Compound, Symmetry, Case, Theory, Result
CuGeLa3Se7, #173, "Gd_La, in the growth that favours it most", r²SCAN+rVV10 with HSE06 band edges, "formation energy (charge +1, Fermi level at VBM) 0.07 eV; formation energy (charge 0, Fermi level at VBM) 0.08 eV"
Mn6PtRu, #123, -, r²SCAN + spin-orbit coupling, m_orb(Pt) for M ∥ a 0.036 Bohr magnetons; m_orb(Ru) for M ∥ b -0.007 Bohr magnetons; m_orb(Pt) for M ∥ b 0.020 Bohr magnetons